Computed values

* oxygen interstitial (O_i) in a-In-Ga-Zn-O with In:Ga:Zn = 2:3:1, at a site where it rests at charge 0 as a peroxide ion, with O bonded to In at 2.16 Å, In at 2.26 Å, and O bonded to In at 2.16 Å, In at 2.24 Å: HSE06 (relaxed in HSE06) (remark: a learned potential made the glass; not checked against measurements, and a related check on crystals missed; one site in one model; the glass itself moved as HSE06 relaxed it) effective correlation energy U -0.17 eV
* polar orthorhombic (Pca21) HfO2 with Te on 3.12% of the cation sites, stress-free, one quasi-random Hf31TeO64 cell: HSE06 (remark: not checked against measurements) ⟨ε_∞⟩ 4.48
* the 180° domain wall on (31-40) in wurtzite CuI, an IDB* with a kink every 3½ cells, whose step moves those kinks: r²SCAN+rVV10 (remark: not checked against measurements; small changes of the gap are unreliable) calculated energy band gap (of a single domain, on the supercell's k-mesh) 1.73 eV, calculated energy band gap (with the walls, on the supercell's k-mesh) 1.70 eV, VBM energy measured from the VBM of a single domain -0.05 eV, change in conduction band minimum from the single-domain value -0.08 eV
* aqueous [Cu(C2H3O2)(H2O)5]⁺, octahedral, doublet, ligand bound by 1 carboxyl O; ligand, in any protonation state: acetate: ωB97M-V/SMD//B3LYP-D4 with 12 explicit outer waters total outer-water charge (IAO) 0.24 e
* amorphous In-Ga-Zn oxide (In:Ga:Zn = 5:1:3), Zn atom (with a share of the trapped electrons; neighbours O at 1.95, 2.10 and 2.28 Å; nearest metal In at 2.68 Å; 2.45 Å from the defect) at interstitial H (charge -1; as a hydroxyl; nearest metals Zn at 2.4 Å, Zn at 2.4 Å, In at 2.7 Å, In at 2.7 Å and Ga at 2.7 Å): LAK ΔSCF on r²SCAN geometries (remark: not checked against measurements; a learned potential made the glass; it may ionize in a larger cell; metals trap two of the electrons, and in HSE06 such forms are almost never as stable as charge +1; without the cell's charged background, about 0.2 eV higher per unit of positive charge) Zn 2p core-level shift (CLS) from the mean Zn binding energy in the pristine film 0.08 eV
* LaGaBi₂ (P6/mmm), r2SCAN structure: r2SCAN (remark: without dispersion, so weakly bound layers or chains may lie too far apart) ballistic-limit conductance per cross-sectional area, current crossing the (0001) plane 0.329 ×10¹⁵ S/m², ballistic-limit conductance per cross-sectional area, current crossing the (101̄0) plane 0.174 ×10¹⁵ S/m², ballistic-limit conductance per cross-sectional area, current crossing the (112̄0) plane 0.173 ×10¹⁵ S/m², ballistic-limit conductance per cross-sectional area, current crossing the (101̄1) plane 0.313 ×10¹⁵ S/m²
* perovskite cell of 4 SrTiO₃ units with 1 of its titanium atoms replaced by zirconium, (001) film at +2% biaxial strain, space group P1, pseudocubic axes a ≤ b, single domain at 0 K and fixed strain: r²SCAN+rVV10 with PBEsol's Born charges and ε∞ (remark: this method missed its lab check; for one orientation of the dopants; seems to include a switch that may be irreversible; the cell is polar, so this may be a frozen ferroelectric's response; omits the quantum motion that keeps real SrTiO3 non-polar) effective dielectric constant perpendicular to the film plane over a ±1 MV/cm field range 159, electric-field-induced polarisation at 1 MV/cm along the stiffer of the two film-normal directions 4.92 μC/cm2, energy density ∫E dP on charging to 1 MV/cm in the stiffer of the two out-of-plane directions 2.28 J/cm³
* antipolar Pbca polymorph of HfO₂ co-substituted with gadolinium (6.25% of metal sites) and scandium (6.25% of metal sites) and compensated by oxygen vacancies (3.12% of oxygen sites), stress-free, one quasi-random Hf28Gd2Sc2O62 cell: PBEsol (remark: not checked against measurements) relative energy (polar Pca2_1 phase = 0) -5.5 meV per formula unit
* θ-CuAl₂(001) slab with Al termination and an OH adsorbate layer, 1.46 nm² cell: rev-vdW-DF2 (remark: not checked against measurements; the surface itself rearranges) adlayer formation energy per adsorbate at 10.9/nm², with gaseous H₂O and H₂ as reference states -1.60 eV
* reaction WSF₂(g) → WF₂(g) + S(g): B2GP-PLYP-D3(BJ)//ωB97X-D3(BJ) (remark: not checked against measurements; a ground state's spin is unsure) BDE(0 K) 5.48 eV
* CHF₃ adsorbed at the bare (110) facet of RuAl, coverage 1.00 per nm², intact: r²SCAN+rVV10 (remark: this method missed its lab check) E_ad (negative values indicate attraction to the surface) -0.28 eV
* FeB-type hafnium monosilicide, r2SCAN structure, axes b < c < a: PBEsol ρ₀λ product along a (constant mean free path approximation) 31.3 ×10⁻¹⁶ Ω m², (ρ₀λ)_b, constant mean free path 28.8 ×10⁻¹⁶ Ω m², c-axis ρ₀λ figure of merit in the constant-mean-free-path approximation 32.0 ×10⁻¹⁶ Ω m², ρλ (constant λ, from direction-averaged σ) 30.6 ×10⁻¹⁶ Ω m²
* gaseous SiMeF2, name: difluoro(methyl)silicon: ωB97X-D3(BJ) zero-point energy 1.151 eV, ω_min (harmonic) 132 cm^-1, highest normal-mode frequency (harmonic) 3169 cm^-1
* a free-standing (010) film of 6 cation layers cut from polar orthorhombic (Pca21) HfO2, polar axis c, at -3% biaxial strain, bare: one-shot HSE06 on r²SCAN+rVV10 orbitals and geometries (remark: this method missed its lab check; the k-mesh can miss a band edge) ionisation energy from the bulk band edge (mean of both faces) 8.87 eV
* Ru-for-Ta substitution in amorphous Ta₅₀N₃₂O₁₈, mean over sites: RPBE on r²SCAN geometries (remark: not checked against measurements; a learned potential made the glass; the electronic state varies in some hops; some hops differ from the host atom's; sites were chosen for an easy hop of the host's atom) vacancy-mechanism activation energy referenced to Ta self-diffusion, ΔE_m − E_b with E_b positive for attraction 0.71 eV
* interstitial O in amorphous InGaZnO4 of low density (5.24 g/cm³), at a site where it rests at charge 0 as a peroxide ion, with O bonded to In at 2.15 Å, In at 2.43 Å, and O bonded to In at 2.15 Å, In at 2.23 Å: HSE06 (relaxed in HSE06) (remark: a learned potential made the glass; not checked against measurements, and a related check on crystals missed; the RPA puts such levels lower in energy; one site in one model; includes a lasting rearrangement of the glass) E_c − ε(0/2-) 1.15 eV
* amorphous In-Ga-Zn oxide (In:Ga:Zn = 3:1:2), O atom (bonded to 1 In, 1 Ga and 2 Zn; 3.79 Å from the defect) at an O vacancy holding one H (charge -1; as H on metal; the missing O was bonded to 2 In, 1 Ga and 1 Zn; nearest metals Zn at 1.9 Å, Ga at 2.0 Å, In at 2.1 Å, In at 2.4 Å and Ga at 3.4 Å): HSE06 on r²SCAN geometries (remark: such values missed their lab check; a learned potential made the glass; it may ionize in a larger cell; metals trap two of the electrons, and in HSE06 such forms are almost never as stable as charge +1) ¹⁷O quadrupole coupling constant (C_Q) 2.51 MHz
* NiCl₂ in its bulk form (R-3m), etch reaction NiCl2(s) + en(g) → NiCl2(en)(g) (en = ethylenediamine): r²SCAN+rVV10 overall energy of reaction per atom etched 0.23 eV
* Σ13 (320)[001] symmetric tilt grain boundary in fluorite CoSi2: r2SCAN (remark: not checked against measurements; may include another fault beside the boundary; a lower structure may exist; may depend on the cell's size) separation energy 3.01 J m-2
* Zr₂Ag (I4/mmm), r2SCAN structure: r²SCAN + spin-orbit coupling ρ₀λ product along a (constant mean free path approximation) 17.9 ×10⁻¹⁶ Ω m², c-axis ρ₀λ figure of merit in the constant-mean-free-path approximation 15.6 ×10⁻¹⁶ Ω m², ρλ (constant λ, from direction-averaged σ) 17.1 ×10⁻¹⁶ Ω m²
* the gas-phase ion-pair formation e⁻ + Ru(CNMe) → Ru⁺ + CNMe⁻ (as loosely held pieces) + e⁻, CNMe: methyl isocyanide: PBE0-D3(BJ)//ωB97X-D3(BJ) (remark: not checked against measurements; an atom's spin-orbit lowering may be too small) 0 K thermochemical limit for the reaction 9.56 eV
* α-alumina, Fe_Al defect, net spin 4 μB at charge -1 and 3 μB at charge -2: HISS (remark: this method missed its lab check) ε(1-/2-) − E_v 8.20 eV, E_c − ε(1-/2-) 1.24 eV
* the gas-phase dissociative ionization e⁻ + AsBr2 → AsBr⁺ + Br + 2 e⁻: PBE0-D3(BJ)//ωB97X-D3(BJ) (remark: not checked against measurements) 0 K thermochemical limit for the reaction 11.45 eV
* gaseous Y(OH)3, name: trihydroxoyttrium: ωB97M-V//ωB97X-D3(BJ) (remark: not checked against measurements; a structure keeps a stray imaginary mode) electron affinity E(optimized neutral) − E(optimized anion) 0.21 eV, VDE of the anion 0.37 eV
* alpha-quartz silica, Oᵢ-S_O pair, charge -2: r2SCAN (remark: such values missed their lab check; the frozen core may make Si's shifts 10 to 20% too large) Si 2p XPS binding energy shift from the pristine host (initial-state approximation, one atom 0.7 Å away from the defect center) -2.20 eV, Si 2p XPS binding energy shift from the pristine host (initial-state approximation, one atom 3.0 Å away from the defect center) -1.55 eV, Si 2p XPS binding energy shift from the pristine host (initial-state approximation, one atom 3.1 Å away from the defect center) -1.45 eV, Si 2p XPS binding energy shift from the pristine host (initial-state approximation, one atom 3.7 Å away from the defect center) -2.50 eV, Si 2p XPS binding energy shift from the pristine host (initial-state approximation, one atom 4.0 Å away from the defect center) -1.63 eV, Si 2p XPS binding energy shift from the pristine host (initial-state approximation, one atom 4.1 Å away from the defect center) -1.61 eV
* the aqueous conversion of [Ru(H2P2O7)(H2O)5]⁺ (octahedral, doublet, ligand bound by 1 phosphoryl O, protonated at phosphoryl O ×2) to [Ru(H2P2O7)(H2O)4]⁺ (octahedral, doublet, ligand bound by 2 phosphoryl O, protonated at phosphoryl O ×2), balanced by liquid water; ligand, in any protonation state: pyrophosphate: ωB97M-V/SMD//B3LYP-D4 with no outer waters (remark: not checked against measurements) Gibbs energy change under standard-state conditions at 25 °C -17.2 kJ mol⁻¹
* oxygen-deficient monoclinic ZrO₂ (P21/c) with Y at a cation fraction of 12.5%, compensating vacancies at 3.12% of the oxygen positions and plane-by-plane dopant filling of contiguous cation planes normal to the polar cell's b axis, stress-free, Zr28Y4O62 cell: r2SCAN smallest pseudocubic lattice constant 5.200 Å, intermediate edge length of the pseudocubic cell 5.248 Å, max(a_pc, b_pc, c_pc) 5.338 Å
* otherwise H-covered Si(001)-2×1, band of the scissor of SiH2 bonded to two Si (one mode per cell) at the reacting site before the step Cl* + H* → HCl(g) (with both atoms from the first of two neighbouring top atoms that aren't dimerised (SiH-Cl and SiH-H); each site atom also has an outer H), 2.4 nm² cell: PBEsol (remark: not checked against measurements) infrared intensity I_⊥ (per cell, field perpendicular to the surface plane) 14 km/mol
* Si₀.₅Ge₀.₅(100)-(2×1):Cl (1 Cl per dimer atom), SiH2Cl2 adsorbed, 1.22 nm² cell, gas at 10 Pa: transition-state theory on HSE06-D3(BJ)//r²SCAN+rVV10 (remark: not checked against measurements; one random arrangement of the alloy) log10 of the equilibrium fractional coverage by the intact molecule at 250 °C, ignoring reactions -9.3
* bare Ru(0001), surface Ru atom (bonded to 9 Ru, and to 2 Si of the adsorbate; 0.1 Å above the adsorbate-free surface's top heavy atom) beside reacted Si2H6 (split into H2Si2 (on Ru) and 4 × H (on Ru)), coverage 0.99 per nm²: PBEsol ΔSCF on r²SCAN+rVV10 geometries (remark: its lab check passed, but had no case like this; other products may be lower) BE(Ru 3d5/2) relative to the Fermi edge with single-line experimental calibration 279.63 eV, XPS chemical shift of Ru 3d5/2 from the substrate component -0.37 eV
* amorphous indium gallium zinc oxide with an atomic ratio of In:Ga:Zn = 1:3:2, Ga atom (bonded to 4 O at 1.85 to 1.97 Å), defect-free, quenched sample 4: LAK on r²SCAN geometries (remark: such values missed their lab check; a learned potential made the glass) ⁷¹Ga QCC (C_Q) -19.9 MHz
* Si nitride Si-N bond cleavage by OH⁻ (Si(NH₂)₂(OH)-N(SiH₃)₂ cluster, aqueous phase), 3 further explicit waters, etchant at 1 mol/L, associative path: ωB97M-V/C-PCM//B3LYP-D4 (remark: this method missed its lab check) ΔG(separated reactants → reactant complex) at 25 °C -3.0 kJ mol⁻¹, ΔG of TS1 for Si-O bond formation at 25 °C with respect to the separate reactants 50.6 kJ mol⁻¹, Gibbs free energy of the intermediate (adduct) relative to the separated reactants at 25 °C 23.0 kJ mol⁻¹, Gibbs free energy of TS2 (Si–N bond cleavage) relative to the separated reactants at 25 °C 56.2 kJ mol⁻¹, Gibbs energy ΔG of the post-reactive complex relative to the reactants at infinite separation (25 °C) -21.4 kJ mol⁻¹